Calculated properties

| formula | system | method | remark | lg(r_net / s⁻¹) per site, competing pathways excluded, T = 150 °C | lg(r_net / s⁻¹) per site, competing pathways excluded, T = 250 °C | lg(r_net / s⁻¹) per site, competing pathways excluded, T = 350 °C |
|---|---|---|---|---|---|---|
| amorphous SiO2 with 4.1×10¹⁴ OH/cm² | reaction O-H* + Ru(EtCp)2 → O-Ru(EtCp)* + EtCpH (Ru(EtCp)2 = bis(ethylcyclopentadienyl)ruthenium) at a full inhibitor layer of 1,3-diisopropylimidazol-2-ylidene (bound by IiPr + H* → C9H17N2*; 0.7 per nm²), 1.45 nm² supercell, gas pressure 10 Pa | transition-state theory on ωB97M-V//r2SCAN+rVV10 | not checked against measurements; one patch of a glass that a learned potential made; the product can fall back, so it assumes a further step that takes 1 s; the slab has a lower form; with estimated vibrations | -18.9 | -17.8 | -15.0 |